Computed values

formula & symmetry & functional & result \\
\hline
Hf1 O4 Sn1 & Cmmm & Boltzmann equation in r2SCAN+U & wave-like tunneling fraction of the lattice thermal conductivity at 300 K from the Boltzmann transport equation with r2SCAN+U 1.01 %; lattice thermal conductivity anisotropy κ$_{max}$/κ$_{min}$ at 300 K (r2SCAN+U, BTE) 1.84; κ$_{lat}$ along the lowest-conductivity axis (T = 300 K, BTE, r²SCAN+U) 25.41 W m⁻¹ K⁻¹; mean relative phonon linewidth at 300 K (BTE, r2SCAN+U) 1.04 %; average κ$_{lat}$ (r2SCAN+U, 300 K) 33.1 W m⁻¹ K⁻¹ \\
Ge1 Mg3 N4 Sr1 & Cm & r2SCANh & calculated min. direct gap 2.45 eV; calculated E$_{gap}$ with SO coupling 2.43 eV; theoretical density 4.10 g/cm³; E$_{compound}$ − E$_{competing}$ phases 69 meV per atom \\
B4 Cr1 Fe2 Mg1 & Pmmm & DFT-PBEsol & atomic volume 8.9 Å³/atom \\
Co5 Ga1 Mn4 & R-3m & DFT-r2SCAN & modulus of rigidity (G) 98 GPa; tensile modulus 248 GPa \\